Relaxed structures from a DFT study of interstitial Zn at the 90° Shockley partial in Si (Fd-3m)

They can include metastable forms and reference structures, such as a clean host or a free molecule. Learned potentials proposed many of the starting structures, and made any amorphous part.

The defect in the dipole's cell (Si576Zn), relaxed in r2SCAN:
577
Lattice="18.8433 -18.9121 -0.0004 21.0148 18.9121 -0.0003 0 0 15.3992" pbc="T T T"
Si 16.451 -13.008 0.035
Si 23.09 -12.983 0.044
Si 18.666 -12.212 0.034
Si 25.262 -12.14 0.043
Si 11.924 -9.869 0.025
Si 18.634 -9.852 -0.001
Si 25.241 -9.801 0.001
Si 7.476 -6.659 0.044
Si 9.707 -5.795 0.042
Si 30.654 3.411 0.017
Si 30.686 5.814 0.017
Si 32.932 6.639 0.028
Si 26.25 9.057 0.002
Si 28.49 9.855 0.027
Si 15.185 12.166 0.041
Si 21.765 12.202 0.028
Si 17.378 12.948 0.009
Si 23.978 12.995 0.039
Si 17.31 15.283 0.024
Si 21.013 -16.152 0.086
Si 16.55 -15.367 0.072
Si 9.698 -3.378 0.063
Si 31.968 -2.858 0.134
Si 5.079 -2.749 0.096
Si 38.09 -0.407 0.083
Si 35.883 0.377 0.056
Si 35.358 2.709 0.075
Si 8.645 2.9 0.128
Si 4.345 3.573 0.094
Si 23.886 15.354 0.073
Si 19.468 16.139 0.057
Si 4.75 -0.393 0.245
Si 2.496 0.402 0.166
Si 9.092 0.621 0.525
Si 32.664 -0.607 0.737
Si 11.357 0.629 1.426
Si 15.731 -0.402 1.702
Si 28.904 -0.424 1.727
Si 19.882 -3.557 1.849
Si 13.146 -3.482 1.825
Si 15.444 -2.749 1.828
Si 22.342 -0.392 1.808
Si 17.99 0.389 1.774
Si 24.577 0.414 1.788
Si 18.271 2.738 1.831
Si 11.771 2.912 1.788
Si 20.506 3.543 1.848
Si 13.984 3.597 1.812
Si 15.27 -12.272 1.949
Si 15.267 -9.885 1.922
Si 21.951 -9.84 1.924
Si 28.522 -9.79 1.88
Si 17.503 -9.086 1.917
Si 10.809 -9.038 1.95
Si 24.149 -9.023 1.921
Si 30.743 -6.779 1.886
Si 17.543 -6.717 1.882
Si 24.177 -6.675 1.889
Si 13.082 -5.864 1.878
Si 19.776 -5.918 1.881
Si 26.386 -5.885 1.877
Si 26.47 -3.538 1.855
Si 28.692 -2.79 1.88
Si 22.114 -2.746 1.852
Si 34.781 -0.588 1.868
Si 24.931 2.754 1.859
Si 27.227 3.496 1.866
Si 14.048 5.936 1.854
Si 20.623 5.901 1.879
Si 27.314 5.872 1.899
Si 16.255 6.698 1.876
Si 22.854 6.697 1.89
Si 9.684 6.805 1.869
Si 16.283 9.041 1.914
Si 22.897 9.058 1.92
Si 11.904 9.816 1.879
Si 18.484 9.837 1.918
Si 25.128 9.846 1.931
Si 17.697 -16.158 1.997
Si 19.893 -15.355 2.002
Si 19.787 -12.999 1.963
Si 21.985 -12.196 1.962
Si 10.826 -6.631 1.954
Si 32.932 -6.007 1.988
Si 6.323 -5.889 1.975
Si 6.254 -3.517 2.009
Si 35.103 -2.9 1.979
Si 8.473 -2.652 2.023
Si 31.712 2.652 2.005
Si 5.441 2.769 2.029
Si 34.062 3.379 1.972
Si 7.567 3.665 2.04
Si 34.044 5.796 1.953
Si 7.508 5.997 1.972
Si 29.576 6.629 1.954
Si 29.601 9.031 1.954
Si 18.459 12.187 1.951
Si 25.112 12.215 1.96
Si 20.654 12.989 1.959
Si 20.558 15.343 1.991
Si 22.75 16.145 2.005
Si 32.923 -3.684 2.088
Si 1.429 -0.407 2.087
Si 39.034 0.395 2.061
Si 31.13 0.345 2.236
Si 5.817 0.422 2.193
Si 8.094 -0.313 2.383
Si 12.369 -0.307 3.422
Si 14.659 0.402 3.602
Si 27.806 0.373 3.643
Si 12.026 -2.651 3.742
Si 19.048 -0.407 3.716
Si 25.588 -0.395 3.719
Si 21.291 0.405 3.739
Si 14.987 2.747 3.73
Si 10.77 3.762 3.739
Si 18.626 -9.863 3.845
Si 25.225 -9.821 3.849
Si 14.159 -9.068 3.842
Si 20.842 -9.063 3.842
Si 27.421 -9.043 3.807
Si 14.192 -6.684 3.806
Si 20.873 -6.704 3.809
Si 27.424 -6.722 3.8
Si 29.643 -6.046 3.799
Si 16.444 -5.915 3.801
Si 23.087 -5.897 3.808
Si 29.658 -3.74 3.795
Si 16.542 -3.551 3.761
Si 23.183 -3.543 3.778
Si 18.8 -2.761 3.77
Si 25.4 -2.749 3.773
Si 28.304 2.695 3.82
Si 21.583 2.755 3.776
Si 17.209 3.534 3.759
Si 23.84 3.552 3.788
Si 17.318 5.89 3.797
Si 23.955 5.912 3.816
Si 10.776 6.067 3.782
Si 12.994 6.744 3.784
Si 19.534 6.688 3.808
Si 26.208 6.683 3.829
Si 19.575 9.044 3.84
Si 13 9.064 3.807
Si 15.203 9.82 3.849
Si 21.788 9.843 3.85
Si 21.011 -16.156 3.932
Si 16.516 -15.386 3.899
Si 16.431 -13.023 3.876
Si 23.083 -12.992 3.892
Si 18.651 -12.225 3.877
Si 25.254 -12.155 3.891
Si 11.922 -9.873 3.869
Si 7.477 -6.659 3.895
Si 9.708 -5.795 3.891
Si 9.701 -3.378 3.913
Si 5.08 -2.752 3.945
Si 37.874 -0.418 3.941
Si 35.55 0.342 3.922
Si 35.303 2.708 3.893
Si 4.342 3.568 3.942
Si 30.678 5.819 3.91
Si 32.928 6.634 3.88
Si 26.249 9.06 3.856
Si 28.49 9.856 3.881
Si 15.181 12.149 3.903
Si 21.764 12.201 3.88
Si 17.361 12.962 3.891
Si 23.978 12.993 3.889
Si 17.292 15.304 3.947
Si 23.886 15.352 3.923
Si 19.446 16.148 3.921
Si 31.781 -2.864 3.99
Si 2.503 0.401 4.01
Si 8.645 2.899 3.978
Si 30.638 3.42 3.951
Si 4.756 -0.395 4.092
Si 31.172 -0.617 4.414
Si 9.095 0.621 4.374
Si 11.358 0.629 5.276
Si 28.959 -0.642 5.383
Si 15.727 -0.401 5.556
Si 17.983 0.389 5.633
Si 11.77 2.912 5.639
Si 28.519 -9.79 5.731
Si 30.736 -6.78 5.735
Si 17.554 -6.704 5.731
Si 24.151 -6.705 5.738
Si 13.084 -5.865 5.727
Si 19.786 -5.91 5.731
Si 26.355 -5.939 5.724
Si 19.889 -3.551 5.699
Si 26.403 -3.608 5.702
Si 13.146 -3.482 5.676
Si 28.61 -2.928 5.693
Si 15.443 -2.749 5.68
Si 22.123 -2.744 5.703
Si 22.351 -0.39 5.67
Si 24.587 0.417 5.661
Si 18.269 2.738 5.684
Si 24.927 2.76 5.719
Si 20.504 3.544 5.704
Si 27.218 3.515 5.745
Si 13.983 3.597 5.663
Si 14.046 5.937 5.705
Si 20.622 5.901 5.732
Si 16.255 6.695 5.728
Si 22.853 6.698 5.745
Si 9.684 6.805 5.719
Si 11.902 9.815 5.732
Si 17.677 -16.159 5.829
Si 19.878 -15.361 5.841
Si 13.081 -13.034 5.807
Si 19.776 -13.006 5.807
Si 15.309 -12.226 5.799
Si 21.975 -12.207 5.809
Si 15.288 -9.854 5.771
Si 21.938 -9.854 5.772
Si 17.52 -9.067 5.765
Si 10.812 -9.039 5.799
Si 24.134 -9.046 5.769
Si 10.828 -6.633 5.803
Si 32.916 -5.98 5.82
Si 6.325 -5.89 5.826
Si 34.996 -2.777 5.849
Si 34.164 3.505 5.828
Si 27.312 5.886 5.762
Si 7.507 5.997 5.822
Si 29.573 6.645 5.827
Si 16.283 9.037 5.769
Si 29.6 9.041 5.813
Si 22.898 9.059 5.772
Si 18.483 9.833 5.771
Si 25.128 9.847 5.784
Si 18.458 12.182 5.808
Si 25.113 12.216 5.811
Si 20.65 12.994 5.806
Si 20.558 15.351 5.842
Si 32.861 -3.646 5.895
Si 6.257 -3.518 5.857
Si 8.475 -2.652 5.872
Si 1.403 -0.407 5.9
Si 34.579 -0.435 5.94
Si 38.994 0.393 5.855
Si 31.931 2.671 5.866
Si 5.442 2.768 5.876
Si 7.567 3.665 5.889
Si 22.75 16.148 5.851
Si 5.822 0.422 6.038
Si 8.097 -0.313 6.232
Si 32.298 0.335 6.202
Si 12.367 -0.308 7.274
Si 28.024 0.311 7.379
Si 25.729 -0.398 7.521
Si 14.655 0.403 7.455
Si 29.652 -3.736 7.637
Si 16.546 -3.548 7.612
Si 23.194 -3.535 7.632
Si 18.806 -2.76 7.621
Si 12.026 -2.652 7.592
Si 25.415 -2.743 7.621
Si 19.053 -0.407 7.569
Si 21.298 0.404 7.595
Si 14.984 2.748 7.582
Si 28.383 2.66 7.627
Si 21.585 2.754 7.629
Si 17.206 3.532 7.611
Si 23.842 3.552 7.647
Si 10.769 3.764 7.59
Si 17.317 5.887 7.648
Si 10.776 6.07 7.633
Si 12.994 6.747 7.635
Si 16.455 -12.998 7.728
Si 23.081 -12.993 7.74
Si 18.669 -12.209 7.728
Si 25.253 -12.156 7.74
Si 11.928 -9.861 7.723
Si 18.636 -9.849 7.696
Si 25.224 -9.822 7.699
Si 14.167 -9.059 7.693
Si 20.85 -9.054 7.694
Si 27.421 -9.044 7.66
Si 7.478 -6.656 7.748
Si 14.196 -6.678 7.657
Si 20.881 -6.696 7.661
Si 27.425 -6.723 7.653
Si 29.645 -6.042 7.654
Si 16.449 -5.911 7.651
Si 23.095 -5.891 7.66
Si 9.71 -5.796 7.741
Si 30.71 5.795 7.747
Si 23.956 5.913 7.67
Si 19.532 6.687 7.659
Si 26.208 6.689 7.687
Si 32.946 6.652 7.734
Si 19.575 9.043 7.691
Si 12.999 9.069 7.66
Si 26.25 9.065 7.71
Si 15.198 9.836 7.693
Si 21.787 9.845 7.698
Si 28.491 9.86 7.738
Si 15.172 12.171 7.738
Si 21.765 12.204 7.726
Si 17.352 12.989 7.725
Si 23.978 12.997 7.737
Si 21.005 -16.155 7.773
Si 16.555 -15.357 7.755
Si 9.701 -3.379 7.762
Si 31.787 -2.876 7.836
Si 5.083 -2.748 7.791
Si 37.973 -0.4 7.801
Si 2.489 0.4 7.832
Si 35.724 0.399 7.802
Si 35.359 2.751 7.758
Si 8.645 2.901 7.828
Si 30.721 3.381 7.773
Si 4.338 3.566 7.787
Si 17.262 15.34 7.762
Si 23.89 15.356 7.769
Si 19.437 16.153 7.765
Si 4.747 -0.393 7.927
Si 31.357 -0.593 8.239
Si 9.097 0.623 8.223
Si 11.357 0.631 9.127
Si 29.103 -0.596 9.222
Si 15.727 -0.402 9.407
Si 13.146 -3.481 9.526
Si 28.661 -2.878 9.544
Si 15.444 -2.749 9.53
Si 22.404 -0.391 9.5
Si 17.983 0.389 9.483
Si 24.669 0.401 9.471
Si 18.267 2.737 9.534
Si 11.769 2.914 9.49
Si 13.981 3.601 9.515
Si 15.296 -9.844 9.622
Si 21.949 -9.843 9.624
Si 28.52 -9.788 9.583
Si 17.527 -9.06 9.617
Si 24.145 -9.032 9.62
Si 30.741 -6.769 9.591
Si 17.559 -6.697 9.582
Si 24.169 -6.688 9.59
Si 13.085 -5.863 9.578
Si 19.792 -5.905 9.582
Si 26.375 -5.912 9.575
Si 26.444 -3.572 9.551
Si 19.898 -3.546 9.551
Si 22.134 -2.74 9.555
Si 24.963 2.748 9.555
Si 20.501 3.542 9.552
Si 27.267 3.485 9.561
Si 14.045 5.941 9.557
Si 20.621 5.899 9.58
Si 27.332 5.865 9.597
Si 16.253 6.701 9.575
Si 22.85 6.7 9.593
Si 9.684 6.807 9.571
Si 16.282 9.043 9.61
Si 22.897 9.061 9.62
Si 11.903 9.824 9.586
Si 18.481 9.841 9.614
Si 25.126 9.852 9.633
Si 18.457 12.193 9.641
Si 17.705 -16.145 9.685
Si 19.899 -15.35 9.695
Si 13.098 -13.021 9.66
Si 19.79 -12.994 9.659
Si 15.323 -12.214 9.651
Si 21.986 -12.197 9.66
Si 10.815 -9.036 9.652
Si 10.829 -6.63 9.655
Si 32.926 -5.973 9.671
Si 6.323 -5.883 9.674
Si 32.875 -3.642 9.745
Si 6.257 -3.512 9.706
Si 35.017 -2.77 9.691
Si 8.476 -2.651 9.721
Si 39.068 0.411 9.711
Si 31.981 2.644 9.712
Si 5.437 2.77 9.725
Si 34.191 3.522 9.681
Si 7.564 3.666 9.739
Si 7.506 5.998 9.672
Si 29.594 6.621 9.665
Si 29.609 9.028 9.659
Si 25.113 12.22 9.659
Si 20.653 12.994 9.652
Si 20.563 15.349 9.678
Si 22.755 16.149 9.695
Si 1.448 -0.401 9.754
Si 34.715 -0.414 9.756
Si 5.817 0.423 9.879
Si 32.475 0.323 10.043
Si 8.094 -0.312 10.076
Si 12.364 -0.308 11.124
Si 28.068 0.338 11.216
Si 14.653 0.402 11.303
Si 12.024 -2.652 11.442
Si 19.07 -0.406 11.409
Si 25.761 -0.386 11.375
Si 21.325 0.401 11.425
Si 14.984 2.747 11.43
Si 10.767 3.765 11.44
Si 18.643 -9.843 11.547
Si 14.169 -9.058 11.544
Si 20.857 -9.048 11.545
Si 27.427 -9.03 11.511
Si 14.197 -6.676 11.508
Si 20.889 -6.69 11.512
Si 27.436 -6.706 11.506
Si 29.654 -6.013 11.509
Si 16.451 -5.909 11.502
Si 23.105 -5.883 11.511
Si 29.676 -3.701 11.499
Si 16.548 -3.546 11.461
Si 23.213 -3.526 11.482
Si 18.808 -2.758 11.469
Si 25.439 -2.73 11.474
Si 28.4 2.675 11.48
Si 21.592 2.752 11.469
Si 17.205 3.536 11.459
Si 23.85 3.546 11.476
Si 17.315 5.892 11.496
Si 23.959 5.908 11.51
Si 10.775 6.071 11.484
Si 19.532 6.687 11.504
Si 26.212 6.68 11.518
Si 12.992 6.753 11.488
Si 19.576 9.041 11.531
Si 12.999 9.077 11.514
Si 15.203 9.831 11.54
Si 21.787 9.844 11.546
Si 21.012 -16.15 11.631
Si 16.573 -15.348 11.609
Si 16.465 -12.99 11.581
Si 23.086 -12.987 11.593
Si 18.678 -12.202 11.58
Si 25.258 -12.148 11.592
Si 11.931 -9.861 11.575
Si 25.231 -9.813 11.551
Si 7.476 -6.654 11.593
Si 9.708 -5.794 11.592
Si 9.699 -3.377 11.613
Si 5.083 -2.748 11.641
Si 38.044 -0.398 11.643
Si 35.823 0.416 11.617
Si 35.381 2.758 11.607
Si 30.749 3.353 11.615
Si 4.344 3.572 11.642
Si 30.724 5.778 11.595
Si 32.953 6.652 11.585
Si 26.251 9.059 11.551
Si 28.49 9.862 11.575
Si 15.186 12.162 11.579
Si 21.767 12.203 11.572
Si 17.366 12.981 11.569
Si 23.979 12.996 11.586
Si 17.293 15.331 11.592
Si 23.891 15.355 11.616
Si 19.462 16.15 11.607
Si 31.813 -2.84 11.681
Si 2.521 0.408 11.687
Si 8.642 2.902 11.678
Si 4.766 -0.39 11.781
Si 31.417 -0.538 12.04
Si 9.086 0.622 12.074
Si 11.351 0.629 12.976
Si 29.023 -0.578 13.122
Si 15.731 -0.402 13.251
Si 22.404 -0.39 13.346
Si 17.989 0.389 13.321
Si 24.663 0.408 13.312
Si 11.768 2.911 13.338
Si 28.524 -9.779 13.434
Si 17.56 -6.697 13.432
Si 24.168 -6.69 13.443
Si 30.746 -6.747 13.446
Si 13.083 -5.864 13.428
Si 19.792 -5.904 13.431
Si 26.373 -5.912 13.431
Si 26.438 -3.578 13.413
Si 13.146 -3.482 13.376
Si 19.9 -3.546 13.398
Si 28.651 -2.868 13.409
Si 15.443 -2.749 13.378
Si 22.138 -2.738 13.401
Si 18.272 2.738 13.379
Si 24.947 2.753 13.397
Si 20.507 3.543 13.396
Si 27.236 3.495 13.392
Si 13.981 3.597 13.362
Si 14.046 5.936 13.403
Si 20.623 5.901 13.427
Si 27.321 5.871 13.438
Si 16.253 6.7 13.426
Si 22.855 6.696 13.438
Si 9.686 6.814 13.422
Si 11.903 9.841 13.44
Si 17.702 -16.148 13.545
Si 13.103 -13.024 13.513
Si 19.789 -12.995 13.513
Si 15.326 -12.214 13.503
Si 21.986 -12.196 13.513
Si 15.297 -9.845 13.474
Si 21.949 -9.843 13.476
Si 17.527 -9.06 13.467
Si 10.812 -9.037 13.5
Si 24.145 -9.032 13.472
Si 10.827 -6.631 13.505
Si 32.944 -5.988 13.513
Si 6.322 -5.887 13.524
Si 35.058 -2.79 13.52
Si 34.829 -0.423 13.542
Si 34.208 3.518 13.538
Si 7.509 6.002 13.524
Si 29.579 6.638 13.487
Si 16.283 9.043 13.462
Si 29.602 9.038 13.496
Si 22.898 9.058 13.468
Si 18.487 9.828 13.459
Si 25.128 9.846 13.48
Si 18.468 12.173 13.48
Si 25.112 12.216 13.509
Si 20.659 12.988 13.501
Si 20.571 15.343 13.527
Si 22.762 16.147 13.546
Si 19.897 -15.349 13.552
Si 32.924 -3.663 13.554
Si 6.253 -3.515 13.558
Si 8.472 -2.651 13.573
Si 1.476 -0.4 13.605
Si 39.11 0.414 13.56
Si 31.995 2.664 13.586
Si 5.44 2.772 13.579
Si 7.567 3.669 13.591
Si 5.812 0.424 13.743
Si 8.09 -0.312 13.934
Si 32.615 0.36 13.865
Zn 30.52 -0.707 14.962
Si 12.367 -0.308 14.971
Si 27.927 0.345 15.106
Si 14.658 0.402 15.15
Si 16.545 -3.55 15.309
Si 23.197 -3.532 15.336
Si 18.804 -2.76 15.316
Si 12.024 -2.651 15.291
Si 25.416 -2.731 15.328
Si 19.06 -0.407 15.254
Si 25.661 -0.38 15.268
Si 21.309 0.403 15.267
Si 14.987 2.747 15.278
Si 28.326 2.683 15.319
Si 21.589 2.753 15.319
Si 17.209 3.534 15.307
Si 23.847 3.547 15.327
Si 10.769 3.763 15.289
Si 17.318 5.89 15.345
Si 10.777 6.068 15.332
Si 12.995 6.746 15.333
Si 14.161 -9.066 15.394
Si 20.849 -9.054 15.395
Si 27.44 -9.009 15.362
Si 14.193 -6.682 15.358
Si 20.881 -6.696 15.362
Si 27.459 -6.677 15.357
Si 29.682 -5.956 15.368
Si 16.446 -5.914 15.351
Si 23.095 -5.887 15.362
Si 29.738 -3.61 15.369
Si 23.958 5.909 15.36
Si 19.534 6.689 15.356
Si 26.211 6.678 15.37
Si 19.575 9.045 15.387
Si 13.002 9.067 15.356
Si 15.203 9.832 15.394
Si 21.788 9.843 15.397
